| Compound | Case | Method | Remark | Core-level Hf 4f7/2 binding-energy shift (relative to the substrate's own line) [eV] |
|---|---|---|---|---|
| hydroxylated monoclinic HfO2(-111), with 2.3 terminal OH and 2.3 bridging OH per nm² | surface Hf atom (bonded to 6 O, and to O of the adsorbate; 1.6 Å below the adsorbate-free surface's top heavy atom) beside the adsorbed product of the step Ru(chd)(CO)3 → Ru(chd)(CO)2* + CO (chd = 1,3-cyclohexadiene), coverage 0.76 per nm² | HSE06 ΔSCF on r2SCAN+rVV10 geometries | its lab check passed, but had no case like this; the product may have lower forms; less sure for a transition metal in a compound | 0.36 |